{"formula": "tetragonal ThPd2Ge2", "sg": "I4/mmm", "xc": "r2SCAN meta-GGA", "abs(C_Q) for Pd [MHz]": 10.2, "highest Pd NQR frequency [MHz]": 3.06, "main component V_zz of the EFG tensor at Ge [×10²¹ V/m²]": 5.59, "EFG asymmetry parameter η at the Ge site": 0.00, "abs(C_Q) for Ge [MHz]": 26.5, "highest Ge NQR frequency [MHz]": 4.42}
{"formula": "Ti3NiAl2N", "sg": "Fd-3m", "xc": "r2SCAN meta-GGA", "abs(C_Q) for Ni [MHz]": 13.8, "highest Ni NQR frequency [MHz]": 6.92, "main component V_zz of the EFG tensor at Al [×10²¹ V/m²]": -0.14, "EFG asymmetry parameter η at the Al site": 0.00, "abs(C_Q) for Al [MHz]": 0.490, "highest Al NQR frequency [MHz]": 0.147}
{"formula": "trigonal NaMn(SCN)3·3H2O", "sg": "P-3", "xc": "r2SCAN+rVV10", "abs(C_Q) for N [MHz]": 1.60, "highest N NQR frequency [MHz]": 1.29, "main component V_zz of the EFG tensor at S [×10²¹ V/m²]": 20.8, "EFG asymmetry parameter η at the S site": 0.15, "abs(C_Q) for S [MHz]": 34.9, "highest S NQR frequency [MHz]": 17.5}
{"formula": "CrPt6Ga", "sg": "P4/mmm", "xc": "r2SCAN meta-GGA", "abs(C_Q) for Ga [MHz]": 0.850, "highest Ga NQR frequency [MHz]": 0.425}
{"formula": "monoclinic Hf4ZnAl", "sg": "C2/m", "xc": "r2SCAN meta-GGA", "abs(C_Q) for Al [MHz]": 2.16, "highest Al NQR frequency [MHz]": 0.610}
{"formula": "orthorhombic ordered ScGa2.5Al0.5", "sg": "Pbam", "xc": "r2SCAN meta-GGA", "abs(C_Q) for Al [MHz]": 6.84, "highest Al NQR frequency [MHz]": 2.05}
{"formula": "rhombohedral Sr2CaAg9", "sg": "R-3m", "xc": "r2SCAN meta-GGA", "abs(C_Q) for Ca [MHz]": 2.22, "highest Ca NQR frequency [MHz]": 0.476}
{"formula": "tetragonal Ac2GeMoO8", "sg": "I-4", "xc": "r2SCAN meta-GGA", "abs(C_Q) for Mo [MHz]": 4.78, "highest Mo NQR frequency [MHz]": 1.43}
{"formula": "tetragonal CeCrZrO6", "sg": "P42nm", "xc": "r2SCAN+U", "abs(C_Q) for Zr [MHz]": 31.6, "highest Zr NQR frequency [MHz]": 9.44}
{"formula": "monoclinic CaY3Ru", "sg": "C2/m", "xc": "r2SCAN meta-GGA", "abs(C_Q) for Ru [MHz]": 69.9, "highest Ru NQR frequency [MHz]": 18.9}
{"formula": "RbMgAcCl6", "sg": "P-31c", "xc": "r2SCAN+rVV10", "abs(C_Q) for Mg [MHz]": 0.589, "highest Mg NQR frequency [MHz]": 0.177, "main component V_zz of the EFG tensor at Ac [×10²¹ V/m²]": 17.2, "EFG asymmetry parameter η at the Ac site": 0.00, "main component V_zz of the EFG tensor at Cl [×10²¹ V/m²]": 3.59, "EFG asymmetry parameter η at the Cl site": 0.99}
{"formula": "monoclinic BaSr2In2As4", "sg": "C2/m", "xc": "r2SCAN+rVV10", "abs(C_Q) for Sr [MHz]": 25.4, "highest Sr NQR frequency [MHz]": 4.23, "main component V_zz of the EFG tensor at In [×10²¹ V/m²]": -7.58, "EFG asymmetry parameter η at the In site": 0.59, "abs(C_Q) for In [MHz]": 142, "highest In NQR frequency [MHz]": 22.9}
{"formula": "tetragonal MnCuZn2", "sg": "P4/mmm", "xc": "r2SCAN meta-GGA", "abs(C_Q) for Cu [MHz]": 7.67, "highest Cu NQR frequency [MHz]": 3.83, "main component V_zz of the EFG tensor at Zn [×10²¹ V/m²]": -0.96, "EFG asymmetry parameter η at the Zn site": 0.00, "abs(C_Q) for Zn [MHz]": 2.82, "highest Zn NQR frequency [MHz]": 0.847}
{"formula": "hexagonal ZrMoP", "sg": "P-62m", "xc": "r2SCAN meta-GGA", "abs(C_Q) for Mo [MHz]": 2.35, "highest Mo NQR frequency [MHz]": 0.704}
{"formula": "orthorhombic MgGaBi", "sg": "Pnma", "xc": "r2SCAN+rVV10", "abs(C_Q) for Ga [MHz]": 20.9, "highest Ga NQR frequency [MHz]": 10.5, "main component V_zz of the EFG tensor at Bi [×10²¹ V/m²]": -13.5, "EFG asymmetry parameter η at the Bi site": 0.77, "abs(C_Q) for Bi [MHz]": 138, "highest Bi NQR frequency [MHz]": 21.8}
{"formula": "ZrOSe", "sg": "P213", "xc": "r2SCAN meta-GGA", "abs(C_Q) for O [MHz]": 1.92, "highest O NQR frequency [MHz]": 0.576, "main component V_zz of the EFG tensor at Se [×10²¹ V/m²]": -4.81, "EFG asymmetry parameter η at the Se site": 0.00}
{"formula": "Hf2Co2Ir2ZnAl", "sg": "P-4m2", "xc": "r2SCAN meta-GGA", "abs(C_Q) for Zn [MHz]": 0.590, "highest Zn NQR frequency [MHz]": 0.158, "main component V_zz of the EFG tensor at Al [×10²¹ V/m²]": -0.08, "EFG asymmetry parameter η at the Al site": 0.81, "abs(C_Q) for Al [MHz]": 0.269, "highest Al NQR frequency [MHz]": 0.073}
{"formula": "monoclinic Bi5TiNbWO15", "sg": "C2", "xc": "r2SCAN meta-GGA", "abs(C_Q) for Nb [MHz]": 39.1, "highest Nb NQR frequency [MHz]": 6.46}
{"formula": "tetragonal Zn3GaO4", "sg": "I-42m", "xc": "r2SCAN meta-GGA", "abs(C_Q) for O [MHz]": 1.73, "highest O NQR frequency [MHz]": 0.519}
{"formula": "tetragonal Sc2PdCu2", "sg": "P4/mbm", "xc": "r2SCAN meta-GGA", "abs(C_Q) for Pd [MHz]": 139, "highest Pd NQR frequency [MHz]": 41.7, "main component V_zz of the EFG tensor at Cu [×10²¹ V/m²]": 4.84, "EFG asymmetry parameter η at the Cu site": 0.46, "abs(C_Q) for Cu [MHz]": 25.8, "highest Cu NQR frequency [MHz]": 13.3}
{"formula": "MgGeO3 ilmenite", "xc": "r2SCAN meta-GGA", "abs(C_Q) for Ge [MHz]": 8.57, "highest Ge NQR frequency [MHz]": 1.43, "main component V_zz of the EFG tensor at O [×10²¹ V/m²]": -7.38, "EFG asymmetry parameter η at the O site": 0.71, "abs(C_Q) for O [MHz]": 4.57, "highest O NQR frequency [MHz]": 1.27}
{"formula": "tetragonal Sc2Al", "sg": "I4/mmm", "xc": "r2SCAN meta-GGA", "abs(C_Q) for Al [MHz]": 7.33, "highest Al NQR frequency [MHz]": 2.20}
{"formula": "Hf2TiPdN", "sg": "P4/mmm", "xc": "r2SCAN meta-GGA", "abs(C_Q) for Ti [MHz]": 57.4, "highest Ti NQR frequency [MHz]": 12.3, "main component V_zz of the EFG tensor at N [×10²¹ V/m²]": -0.38, "EFG asymmetry parameter η at the N site": 0.00, "abs(C_Q) for N [MHz]": 0.187, "highest N NQR frequency [MHz]": 0.140}
{"formula": "orthorhombic K2NaLuP2", "sg": "Ibam", "xc": "r2SCAN+rVV10", "abs(C_Q) for Na [MHz]": 2.22, "highest Na NQR frequency [MHz]": 1.27, "main component V_zz of the EFG tensor at Lu [×10²¹ V/m²]": -13.9, "EFG asymmetry parameter η at the Lu site": 0.46, "abs(C_Q) for Lu [MHz]": 1176, "highest Lu NQR frequency [MHz]": 247}